Simulation summary

We ran r²SCAN+rVV10//rev-vdW-DF2 on the bond-breaking step that turns adsorbed RuH2(PF3)2 into adsorbed RuH(PF3)2 plus hydrogen adatom on Al/Ru-terminated RuAl(110) (remark: this method puts whole depositions too far uphill; a bond is so stretched that an adsorbate may be little more than its pieces; a ligand is bound by another atom than usual; the slab's lower magnetic state isn't used) and found that its energy change of the surface reaction, each species adsorbed on its own is -0.20 eV. We ran transition-state theory with Eckart tunneling on ωB97M-V//ωB97X-D3(BJ) on the gas-phase proton-transfer reaction SiBr2(OH)2 + H2O → SiBr(OH)3 + HBr (remark: this method missed its lab check on rates; part of the path wasn't followed, so the barrier may be higher) and found that its log10 of the high-pressure-limit rate constant (cm³ molecule⁻¹ s⁻¹) at 100 °C is -21.5, its log10 of the high-pressure-limit rate constant (cm³ molecule⁻¹ s⁻¹) at 200 °C is -20.0, its log10 of the high-pressure-limit rate constant (cm³ molecule⁻¹ s⁻¹) at 300 °C is -19.0 and its log10 of the high-pressure-limit rate constant (cm³ molecule⁻¹ s⁻¹) at 400 °C is -18.3. We ran r2SCAN on one additional S atom incorporated in an amorphous Ti42Si8N50 matrix (mean over cells, at the most stable site) (remark: a most stable site has a host atom moved to another place, and a lower one may have been missed; a learned potential made the glass) and found that its d_min(S–host) is 2.30 Å and its CN of S is 4. When an O atom (in C4H13N2OV; bonded to H and V; accepting 2 H bonds from O) of the adsorbed product of the step O-V(NMe2)3* + H2O → O-V(NMe2)2(OH)* + HNMe2 (earlier: V(NMe2)4 binds at O-H and loses NMe2 as HNMe2) on α-cristobalite SiO2(101) with 4.9 single silanols per nm² (coverage 0.61 per nm²) is calculated with r²SCAN on r²SCAN+rVV10 geometries (remark: the product may have lower forms), the ground-state QTAIM charge of O is -1.27 e, the final-state Bader charge of O, including the core-hole charge is -0.80 e and the number of electrons gained by the adsorbate on core-hole formation from Bader analysis, which overestimates the charge transfer is 0.16. We ran HSE06 on Sr_La-Sr_La in rhombohedral LaAlO3 (in its lowest form at each charge) (remark: rough, as the host's stress is far from linear; depends on the cell's size; not checked against measurements) and found that its lowest principal elastic dipole moment at charge 0 (positive sign: defect expands the lattice) is -7.7 eV, its intermediate eigenvalue of the elastic dipole tensor in charge state 0 (positive for lattice expansion) is 9.8 eV and its elastic dipole tensor, max. principal value (q = 0, > 0 for expansion) is 19.9 eV. We ran rev-vdW-DF2 on r²SCAN+rVV10 geometries on the reaction Si-O + NH3 → Si-NH2 + H-O of one molecule with one Si-O bond in a-CaMgSi2O6 (at one 1.62 Å bond picked for a low transition state, with the attacked Si bonded to 4 O, and the leaving O to 1 Si, 2 Mg and 1 Ca at angles of 77°, 96° and 147° to the bond) (remark: barely checked against measurements; a learned potential made the glass; other bonds change too; probably about 0.2 eV too low, to judge by coupled cluster on molecules; the search is unsure in glasses with a metal; the highest of 3 saddles; includes the molecule's move from another atom, where it may react more easily; the attacked bond doesn't fully break) and found that its ΔE‡ relative to the molecule's lowest minimum beside the bond is 1.54 eV. We ran RPBE//r²SCAN+rVV10 on the reaction H(g) + F* → HF(g) (abstraction by a radical) at a surface Si atom on otherwise H-covered 3C-SiC(001)-2×1 (a neighbouring Si bears H, 1.52 nm² cell) (remark: not checked against measurements) and found that its energy change on going from the separated reactants to the separated products is -0.04 eV. When an additional iridium atom in the amorphous WO3 matrix (charge +3, mean over cells) is calculated with r²SCAN+rVV10 on r²SCAN geometries (remark: not checked against measurements; a learned potential made the glass; a saddle is unconfirmed; the glass settles at the lowest site, which raises the barrier; may be too low, as a lower state was found; a lower path may be missing), the Em for migration 10 Å away from the lowest-energy site is 3.57 eV. We ran transition-state theory with Eckart tunneling on r²SCAN-D4//ωB97X-D3(BJ) on the gas-phase abstraction pathway from Si(OCH3)4 + NH2 to Si(OCH2)(OCH3)3 + NH3 and found that its log10 of the high-pressure-limit rate constant (cm³ molecule⁻¹ s⁻¹) at 100 °C is -13.5, its log10 of the high-pressure-limit rate constant (cm³ molecule⁻¹ s⁻¹) at 200 °C is -13.4, its log10 of the high-pressure-limit rate constant (cm³ molecule⁻¹ s⁻¹) at 300 °C is -13.3 and its log10 of the high-pressure-limit rate constant (cm³ molecule⁻¹ s⁻¹) at 400 °C is -13.2. When the As_N defect in AlN (net spin 1 μB at charge +3 and 2 μB at charge +2) is calculated with HSE06 (remark: the spin is unsure; a lower electronic state was found; such energies were too low in their lab check), the vertical PL energy, conduction band electron captured by the defect at q = +3 is 2.54 eV and the vertical photoionization energy for hole emission from charge state +3 is 3.05 eV. We ran RPBE//rev-vdW-DF2 on Cl(ads) on NiAl(110) with mixed Al–Ni termination and 22.4 Ni(ads) per nm² already present (0.94 nm² cell) (remark: the same calculation in rev-vdW-DF2 missed its lab check on clean surfaces; the surface itself rearranges; the layer rearranges into a lower form than its reference) and found that its energy of adsorption (negative = exothermic) is -3.84 eV and its ΔΔE_ads vs. clean surface (positive = weaker binding) is -1.07 eV. We ran B2GP-PLYP-D3(BJ)//ωB97X-D3(BJ) on the gas-phase dissociative ionization e⁻ + MoCl5(OSiMe3) → MoCl4(OSiMe3) + Cl⁺ + 2 e⁻ (remark: not checked against measurements) and found that its thermodynamic energy threshold E_thr at 0 K is 14.51 eV. When interstitial N at the Σ5 (310)[001] symmetric tilt grain boundary in fluorite NiSi2 (one solute atom per 0.92 nm²) is calculated with PBEsol (remark: not checked against measurements; may depend strongly on the coverage; the fracture surfaces are metastable; the cut leaves faces that lie above the crystal's plain ones), the Rice-Wang ΔW_sep per solute, no solute migration to a better surface site after cleavage (< 0 embrittling) is 0.21 eV. We ran PBE0-D3(BJ) on r²SCAN+rVV10 geometries on one Kr atom in a-GeSe2 (at one cell's bottleneck, centred 2.23 Å from the nearest atom of the undisturbed glass, closest contact Kr to Se 3.14 Å) (remark: not checked against measurements; a learned potential made the glass; counted from a lower form of the glass) and found that its ETS − E_min for diffusion (TS: highest point of the easiest path through the glass, min: lowest-energy site) is 1.29 eV. When gas-phase CO⁺ formation via e⁻ + Cr(CO)4(N2) → Cr(CO)3(N2) + CO⁺ + 2e⁻ is calculated with PBE0-D3(BJ)//ωB97X-D3(BJ), the thermodynamic energy threshold E_thr at 0 K is 15.70 eV. When an O vacancy near the interface of HfO2 on GaAs(110) (3.2 Å into the amorphous HfO2 from interface 1, the upper (110) face of GaAs against HfO2, at a site bonded to 4 Hf) is calculated with HISS (remark: one site in one model; a lower structure may be missing; the same calculation in HSE06 missed its lab check), the Et − Ev (+2/+1), GaAs is 0.49 eV. When B on Ga's site next to Fe on Ga's site in wurtzite GaN (space group P63mc) (charge -1, spin 2, about C1 symmetry, nucleus: Ga with 4 N at 1.91 to 2.00 Å, 3.09 Å from the atom with the most spin) is calculated with r²SCAN on HSE06 geometries, the e²qQ/h for ⁶⁹Ga is -16.0 MHz and the local spin population from Voronoi analysis is 0.004 electrons. We ran PBEsol on the band of the N-H stretch of weakly hydrogen-bonded NH bonded to two Si (one mode per cell) at the reacting site after the step N-H* + Hf(OMe)4 → N-Hf(OMe)3* + MeOH on β-Si3N4(0001) with 6.0 NH2/nm² and 6.0 NH/nm² (1.5 nm² cell) (remark: the product may have lower forms) and found that its average bond length for the stretching mode is 1.028 Å. We ran HISS on N substituting for O, with H added, near the a-Al2O3/a-InGa3Zn2O8 interface (2.5 Å into the amorphous InGa3Zn2O8 from interface 1) (remark: one site in one model; includes a wider rearrangement of the stack; the passivant doesn't stay bonded at the defect; not checked against measurements) and found that its binding energy of H relative to a free H atom (positive if bound), charge state +1 before and after binding is 3.63 eV. We ran PBEsol on HfO2:Ti (Pca2₁, Ti on 6.25% of cation sites) (clamped to the polar phase's (001) plane at +2% biaxial strain, in its own lowest orientation, one quasi-random Hf30Ti2O64 cell) (remark: not checked against measurements) and found that its calculated energy gap (counting any defect levels) is 3.03 eV. When a C atom (bonded to 3 H and C; one of 2 alike) of intact adsorbed AlMe2(OiPr) on bare (111)-oriented copper surface (coverage 0.67 per nm²) is calculated with RPBE ΔSCF on r²SCAN+rVV10 geometries (remark: not checked against measurements), the core-level C 1s binding-energy shift (relative to C bonded to 3 H and C in gaseous AlMe2(OiPr), after adding the adsorbate-free surface's work function) is -1.27 eV. When a Zn atom (bonded to 4 O; 2.64 Å from the defect) at an O vacancy holding one H (charge -1; as H on metal; the missing O was bonded to 2 In and 1 Zn; nearest metals Zn at 1.9 Å, In at 2.1 Å, In at 2.2 Å, Zn at 2.6 Å and Zn at 2.9 Å) in amorphous InZnO_x (In/Zn = 1/3) is calculated with r2SCAN (remark: such values missed their lab check; a learned potential made the glass; it may ionize in a larger cell; metals trap two of the electrons, and in HSE06 such forms are almost never as stable as charge +1), the ⁶⁷Zn C_Q is 18.2 MHz and the asymmetry parameter η of the electric field gradient tensor is 0.81. When a Ga atom (bonded to 5 O; 2.90 Å from the defect) at interstitial H (charge -1; as a hydroxyl; nearest metals Zn at 2.3 Å, In at 2.5 Å, Zn at 2.6 Å, In at 2.8 Å and In at 2.8 Å) in amorphous indium gallium zinc oxide with an atomic ratio of In:Ga:Zn = 2:1:3 is calculated with r2SCAN (remark: such values missed their lab check; a learned potential made the glass; it may ionize in a larger cell; metals trap two of the electrons, and in HSE06 such forms are almost never as stable as charge +1), the nuclear quadrupole coupling constant C_Q of ⁷¹Ga is 17.2 MHz and the asymmetry parameter η of the electric field gradient tensor is 0.84. When the Al2O3 model cluster Al(OH)2(H2O)-OAl(OH)2(H2O) at the second transition state of its aluminum–oxygen bond scission by HCl in aqueous medium (3 further explicit waters, etchant at 1 mol/L, its parts already together, a path on which the metal first binds the new group; at this point: Al-O breaks) is calculated with B3LYP-D4/C-PCM (remark: the vibrations don't confirm a saddle), the imag. freq. (abs. value) is 27 cm^-1.